Calculated properties

With LAK on r2SCAN geometries, we obtain for an O atom (bonded to 2 In and 1 Ga; 2.68 Å from the defect) at an O vacancy holding one H (charge +1; as H on metal; the missing O was bonded to 3 In and 1 Zn; nearest metals Zn at 2.1 Å, In at 2.1 Å, In at 2.6 Å, In at 2.8 Å and Ga at 3.0 Å) in amorphous InGaZnO4 (remark: such values missed their lab check; a learned potential made the glass; the structure isn't a minimum in HSE06) a ¹⁷O quadrupole coupling constant (C_Q) of 5.94 MHz.